Formula & System & Functional & Remark & Mean F-Zr ICOHP (added F bonded to 2 Zr) [eV] & Mean F-Zr bond order ICOBI (added F bonded to 2 Zr) \\
\hline
initially bare monoclinic ZrO2(-111), after replacing 10.5 O per nm² by 2 F each & 1.33 nm² cell & r²SCAN+rVV10 & a rebuilt layer, which a real surface needn't reach; from a provisional projection & -3.75 & 0.41 \\